Simulation summary

Compound & Space group & measured & Method & Remark & Result \\
\hline
ZrSiO$_4$(101) (zircon structure) covered by Ni(001) & - & - & r2SCAN+rVV10 with HSE06 band edges & - & electron Schottky barrier 2.82 eV \\
LaSi2 on Ge(110) & - & - & DFT (r2SCAN) & - & interfacial energy per unit area (γ$_{int}$) 0.127 J/m2 \\
MoTe$_2$/MoTeSe vdW heterojunction & - & - & r2SCAN+rVV10 with HSE06 band edges & - & conduction band lineup (MoTe$_2$ measured from MoTeSe) 0.391 eV \\
ScAlN$_2$(010) (Pmc2$_1$) [wurtzite (10-10)]/CaHCl(001) (P4/nmm) & - & - & r2SCAN+rVV10 with HSE06 band edges & - & valence band lineup (ScAlN$_2$ measured from CaHCl) 2.81 eV; conduction band lineup (ScAlN$_2$ measured from CaHCl) 2.10 eV \\
AgGaSe$_2$(101) (I-42d)/Ba$_2$ZnN$_2$(110) (I4/mmm) junction & - & - & r2SCAN+rVV10 & - & work of separation 1.37 J/m2; minimum interfacial distance 1.90 angstrom; interfacial dipole energy 2.68 eV \\
monolayer MoSi2N4 on Os(0001) & - & - & r2SCAN+rVV10 with HSE06 band edges & this method failed a lab check: a barrier's change between two contacts, against spectra & electron Schottky barrier 1.01 eV; hole Schottky barrier 1.37 eV \\
Yb(100) (Fm-3m)/TaN(10-11) (P-62m) junction & - & - & r2SCAN+rVV10 & - & work of separation 2.27 J/m2; minimum interfacial distance 2.43 angstrom; interfacial contact potential -1.39 eV \\
InOBr/MoSTe vdW heterojunction & - & - & r2SCAN+rVV10 with HSE06 band edges & - & conduction band lineup (InOBr measured from MoSTe) -0.938 eV \\
In(101) (I4/mmm)/YB$_2$(10-10) (P6/mmm) junction, lattice match 3 & - & - & r2SCAN+rVV10 & - & work of separation 2.28 J/m2; minimum interfacial distance 2.34 angstrom; interfacial contact potential -0.972 eV \\
In$_{0.4375}$Ga$_{0.5625}$As$_{0.5625}$P$_{0.4375}$/GaAsP (43.75% P) heterojunction grown on GaAs(001) & - & - & HSE06+SOC & - & conduction band lineup (GaAs$_{0.5625}$P$_{0.4375}$ measured from In$_{0.4375}$Ga$_{0.5625}$As$_{0.5625}$P$_{0.4375}$) 0.361 eV; valence band lineup (In$_{0.4375}$Ga$_{0.5625}$As$_{0.5625}$P$_{0.4375}$ measured from GaAs$_{0.5625}$P$_{0.4375}$) 0.0295 eV; computed band gap E$_g$ of In$_{0.4375}$Ga$_{0.5625}$As$_{0.5625}$P$_{0.4375}$ 1.28 eV; computed band gap E$_g$ of GaAs$_{0.5625}$P$_{0.4375}$ 1.67 eV \\
strontium pyroniobate & Fd-3m, #227 & Sr2Nb2O7 (Cmc21): density 5.1 g/cm³ (X-ray density) & DFT (r2SCAN) & - & crystallographic density D$_x$ 5.20 g/cc; formation energy with respect to competing phases 75 meV atom⁻¹; cohesive energy 6.43 eV/atom \\
ZnSeTe (12.5% Te)/Cd$_{0.125}$Mg$_{0.875}$S$_{0.9375}$Se$_{0.0625}$ heterojunction grown on ZnSe(001) & - & - & HSE06+SOC & - & conduction band lineup (Cd$_{0.125}$Mg$_{0.875}$S$_{0.9375}$Se$_{0.0625}$ measured from ZnSe$_{0.875}$Te$_{0.125}$) 0.247 eV; valence band lineup (ZnSe$_{0.875}$Te$_{0.125}$ measured from Cd$_{0.125}$Mg$_{0.875}$S$_{0.9375}$Se$_{0.0625}$) 1.64 eV; computed band gap E$_g$ of ZnSe$_{0.875}$Te$_{0.125}$ 2.07 eV; computed band gap E$_g$ of Cd$_{0.125}$Mg$_{0.875}$S$_{0.9375}$Se$_{0.0625}$ 3.95 eV \\
ZnSe(110) (F-43m)/HfSiO$_4$(101) (I4$_1$/amd) & - & - & r2SCAN+rVV10 with HSE06 band edges & - & valence band lineup (ZnSe measured from HfSiO$_4$) 2.32 eV; conduction band lineup (ZnSe measured from HfSiO$_4$) -2.63 eV \\
NiAl(110) (Pm-3m)/FeCo(110) (Pm-3m) junction & - & - & r2SCAN+rVV10 & - & work of separation 4.65 J/m2; minimum interfacial distance 2.47 angstrom; interfacial contact potential -0.149 eV \\
Ta$_2$Te$_3$(20-1) (C2/m)/MgPd(110) (Pm-3m) junction & - & - & r2SCAN+rVV10 & - & work of separation 0.990 J/m2; minimum interfacial distance 2.77 angstrom; interfacial contact potential 0.651 eV \\
Ba$_2$PdF$_6$(100) (Cmce)/LaOF(001) (P4/nmm) junction & - & - & r2SCAN+rVV10 & - & work of separation 1.31 J/m2; minimum interfacial distance 2.39 angstrom; interfacial dipole energy -1.58 eV \\
Pd$_{20}$Te$_7$(01-12) (R-3)/MgB$_7$(010) (Imma) junction & - & - & r2SCAN+rVV10 & - & minimum interfacial distance 2.07 angstrom; interfacial dipole energy 0.880 eV \\
ErSb(100) (Fm-3m)/RuIn$_3$(001) (P4$_2$/mnm) junction & - & - & r2SCAN+rVV10 & - & minimum interfacial distance 2.85 angstrom; interfacial dipole energy 0.00353 eV \\
Mg$_2$NF(101) (I4$_1$/amd)/Bi$_2$Te$_2$Se(0001) (R-3m) & - & - & r2SCAN+rVV10 with HSE06 band edges & - & valence band lineup (Mg$_2$NF measured from Bi$_2$Te$_2$Se) 0.310 eV; conduction band lineup (Mg$_2$NF measured from Bi$_2$Te$_2$Se) 3.69 eV \\
monolayer MoSe2 on TiN(110) & - & - & r2SCAN+rVV10 with HSE06 band edges & this method failed a lab check: a barrier's change between two contacts, against spectra & electron Schottky barrier 0.441 eV; hole Schottky barrier 1.36 eV \\
a-La$_{0.7}$Si$_{0.3}$O$_{1.65}$ deposited on GaN & - & - & dielectric-dependent PBE0 & a learned potential made the glass & computed forbidden gap width of the dielectric 6.03 eV \\
LuPO$_4$(100) (I4$_1$/amd)/InN(10-10) (P6$_3$mc) junction & - & - & r2SCAN+rVV10 & - & work of separation 0.813 J/m2; minimum interfacial distance 2.31 angstrom; interfacial dipole energy 0.176 eV \\
Ca$_2$SnO$_4$(010) (Pbam)/CuInSe$_2$(101) (I-42d) & - & - & r2SCAN+rVV10 with HSE06 band edges & - & valence band lineup (Ca$_2$SnO$_4$ measured from CuInSe$_2$) -2.60 eV; conduction band lineup (Ca$_2$SnO$_4$ measured from CuInSe$_2$) 1.14 eV \\
K$_3$Bi(0001) (P6$_3$/mmc)/SiC(111)B (F-43m) junction & - & - & r2SCAN+rVV10 & - & work of separation 1.70 J/m2; minimum interfacial distance 2.76 angstrom; interfacial dipole energy -3.22 eV \\